BaAl₂O(BO₃)₂ (space group R32) was studied in r2SCAN, where its theoretical density equals 3.02 g/cm3, its decomposition energy (negative if stable) equals 18 meV atom⁻¹ and its atomization energy per atom equals 6.52 eV per atom.
Within r2SCAN+U, Cs₃SrCu₄(SO₄)₈ (space group P1) is found to have a theoretical density of 3.62 g/cm3 and a decomposition energy (negative if stable) of 59 meV atom⁻¹.